Calculated properties

4H-carborundum [P6₃mc], gold dopant on a silicon site (AuSi), 4H polytype, charge +1, spin 1, on the hexagonal site of Si, about Cs symmetry, nucleus: Si with 4 C at 1.86 to 1.89 Å, 3.78 Å from the atom with the most spin, mean of 2 alike; DD-PBE0 on HSE06 geometries (remark: the ground state is unsure; the isotropic part lacks core polarization); isotropic hyperfine interaction with the ²⁹Si nucleus 8.79 MHz; axial component b of the ²⁹Si hyperfine tensor (A∥ = a + 2b) -0.19 MHz
β-trisilicon tetranitride, vanadium dopant on a silicon site, charge 0, spin 1/2, about Cs symmetry, nucleus: Si with 4 N at 1.71 to 1.74 Å, 3.01 Å from the atom with the most spin; DFT-HSE06 (remark: the isotropic part lacks core polarization); isotropic hyperfine interaction with the ²⁹Si nucleus -24.4 MHz; axial component b of the ²⁹Si hyperfine tensor (A∥ = a + 2b) -1.60 MHz